Computed values

crystal & functional & remark & migration barrier of the interstitial N (along [1-10]) [eV] & migration barrier of the interstitial N (along [11-1]) [eV] \\
\hline
N diffusion along the Σ3(112)[1-10] symmetric tilt GB in bcc Ta & DFT (PBEsol) & the same calculation in r2SCAN missed its lab check & 2.06 & 2.04 \\